## SrPt$_2$Al$_2$ (#139)
r2SCAN results
density ρ: 8.71 g/cc
energy relative to competing phases: 130 meV/atom
E$_{coh}$: 5.01 eV atom⁻¹
density of states at the Fermi energy: 0.53 per eV per atom

## NbO$_2$(OCN) (#11)
rev-vdW-DF2 results
density ρ: 3.05 g/cc
energy relative to competing phases: 156 meV/atom

## KBaPd$_3$Au (#160)
r2SCAN results
density ρ: 8.98 g/cc
E$_{coh}$: 3.60 eV atom⁻¹
density of states at the Fermi energy: 0.201 per eV per atom

## RbTlTi$_2$O$_5$ (#8)
r2SCAN results
density ρ: 5.24 g/cc
energy relative to competing phases: 32 meV/atom
E$_{coh}$: 5.61 eV atom⁻¹

## Li$_2$TlDyO$_4$ (#119)
r2SCAN results
density ρ: 7.71 g/cc

## Cs$_4$CdGe$_3$Cl$_{12}$ (#160)
r2SCAN+rVV10 results
density ρ: 3.61 g/cc
E$_{coh}$: 3.27 eV atom⁻¹

## RbTlP2Se6 (Imm2)
r2SCAN+rVV10 results
density ρ: 4.78 g/cc
energy relative to competing phases: 8 meV/atom
E$_{coh}$: 3.09 eV atom⁻¹

## Y$_3$CuCl$_3$ (#221)
r2SCAN+rVV10 results
density ρ: 4.24 g/cc
energy relative to competing phases: 63 meV/atom
E$_{coh}$: 4.62 eV atom⁻¹
density of states at the Fermi energy: 0.79 per eV per atom

## Nd$_3$LuN$_4$ (#123)
r2SCAN results
density ρ: 8.45 g/cc
energy relative to competing phases: 55 meV/atom

## Ti2MoIr (Fm-3m)
r2SCAN results
density ρ: 10.59 g/cc
energy relative to competing phases: -30 meV/atom
E$_{coh}$: 6.21 eV atom⁻¹
density of states at the Fermi energy: 0.94 per eV per atom

## Li$_2$VO$_2$ (#164)
r2SCAN results
density ρ: 3.73 g/cc
energy relative to competing phases: 100 meV/atom
E$_{coh}$: 4.77 eV atom⁻¹

## NaInO$_2$ (#227)
r2SCAN results
density ρ: 5.75 g/cc
energy relative to competing phases: 5 meV/atom
E$_{coh}$: 4.16 eV atom⁻¹

## ScI$_2$Cl (#12)
r2SCAN+rVV10 results
density ρ: 3.91 g/cc
energy relative to competing phases: 21 meV/atom
E$_{coh}$: 3.88 eV atom⁻¹

## Nb2In7C (P-3m1)
r2SCAN results
density ρ: 7.63 g/cc
E$_{coh}$: 3.90 eV atom⁻¹
density of states at the Fermi energy: 0.34 per eV per atom

## CaIn$_5$N$_2$ (#164)
r2SCAN+rVV10 results
density ρ: 6.80 g/cc
energy relative to competing phases: 34 meV/atom
E$_{coh}$: 3.49 eV atom⁻¹
density of states at the Fermi energy: 0.16 per eV per atom

## Rb2TlBiO3 (R3m)
r2SCAN results
density ρ: 6.05 g/cc
energy relative to competing phases: 5 meV/atom
E$_{coh}$: 3.35 eV atom⁻¹

## BaSmCuS$_3$ (#63)
HSE06 results
density ρ: 5.17 g/cc
energy relative to competing phases: -64 meV/atom

## Ni$_3$InSnSe$_2$ (#166)
r2SCAN results
density ρ: 7.88 g/cc
energy relative to competing phases: 64 meV/atom
E$_{coh}$: 3.85 eV atom⁻¹
density of states at the Fermi energy: 0.49 per eV per atom

## CsCuZrCl$_6$ (#160)
r2SCAN+rVV10 results
density ρ: 3.10 g/cc
energy relative to competing phases: 56 meV/atom
E$_{coh}$: 3.97 eV atom⁻¹

## Ti$_2$WS$_8$ (#6)
r2SCAN+rVV10 results
density ρ: 4.24 g/cc
energy relative to competing phases: 29 meV/atom
E$_{coh}$: 4.96 eV atom⁻¹

## cubic perovskite RbGeBr$_3$
r2SCAN results
density ρ: 3.97 g/cc
energy relative to competing phases: 31 meV/atom
E$_{coh}$: 2.89 eV atom⁻¹

## anti-K2NiF4-type Ca$_4$Sb$_2$O
r2SCAN results
density ρ: 3.90 g/cc
E$_{coh}$: 4.18 eV atom⁻¹

## Ti$_2$Al (#139)
r2SCANh results
density ρ: 4.13 g/cc

## KAg$_2$TaS$_4$ (#121)
r2SCAN results
density ρ: 4.67 g/cc
energy relative to competing phases: 30 meV/atom
E$_{coh}$: 4.16 eV atom⁻¹